Simulation summary

According to r2SCAN+rVV10, Ca2Ag2Hg in P4/mbm has a density of 6.76 g/cm³, an energy relative to competing phases of 69 meV/atom, a crystal binding energy relative to isolated atoms of 2.63 eV/atom and a density of states at the Fermi energy of 0.53 per eV per atom. According to the study of adsorption in HSE06+D4 (starting from r2SCAN's structures), the (212) surface of Hf7N8 in P-1 has an adsorption energy E_ads of CO calculated using HSE06 with the D4 dispersion correction of -1.26 eV.